single O vacancy in the near-interface region of an amorphous Al2O3/(-201)-oriented β-Ga2O3 structure, 5.0 Å into the amorphous Al2O3 from interface 1, at a site bonded to 3 Al
functional: HISS
remark: one site in one model; a metastable level in HSE06; the same calculation in HSE06 missed its lab check
E(+1/0) − E_V(β-Ga2O3): 4.82 eV

C on O's site with added H near the interface of amorphous SiO2 on β-Ga2O3(-201), 3.2 Å into the β-Ga2O3 from interface 1
functional: TASK
remark: one site in one model; a metastable level in HSE06; includes a wider rearrangement of the stack; the same calculation in HSE06 missed its lab check
E(+4/+3) − E_V(β-Ga2O3): 0.61 eV
E(+3/+2) − E_V(β-Ga2O3): 2.70 eV